(101) tetragonal MgBa8 surface in I4/mmm, #139, 9.0 Å film / PBEsol / specific surface energy 0.40 J/m^2
(110) orthorhombic InSc2YN4 surface in Imma, #74, 6.9 Å film / PBEsol / specific surface energy 1.10 J/m^2
(100) tetragonal CuCsF3 surface in P4/mbm, #127, 12.9 Å film / PBEsol (remark: doubtful) / specific surface energy 0.23 J/m^2
NiAs-type AlP in P63/mmc, (10-10) surface, 9.3 Å film / PBEsol / specific surface energy 1.20 J/m^2